First-principles data

Mg2NiS2O2 (space group Cmmm) by GGA-PBEsol => net spin moment 0.05 μB/atom
MnSeF (space group P3m1, trigonal), two-dimensional (2D) nanosheet, 1L by LDA+U => net spin moment 1.36 μB/atom
Fe-Co-Ni compound Fe2Co2Ni (space group R3m, rhombohedral), (11-20) surface, film 7.4 angstroms in thickness by HSE12s => net spin moment 2.35 μB/atom
ZnPrSbO (space group P4/nmm, tetragonal), (101) surface, film 3.7 angstroms in thickness by PBEsol+SOC => net spin moment 0.52 μB/atom
Co-Pt-Cu compound CoPt2Cu (space group P4/mmm, tetragonal) by GGA-PBEsol => net spin moment 0.64 μB/atom
TmH3 (space group P63/mmc), (0001) surface, 12.8 Å film by r2SCAN meta-GGA (remark: doubtful: the cell isn't fully relaxed) => net spin moment 0.47 μB/atom
Fe-Pt-Ni compound FePt3Ni4 (space group Immm, orthorhombic), (010) surface, film 5.6 angstroms in thickness by HSE06 hybrid DFT => net spin moment 1.04 μB/atom
rhodium manganese selenide Rh2MnSe6 (space group P-1, triclinic) by HSE06 hybrid DFT => net spin moment 0.29 μB/atom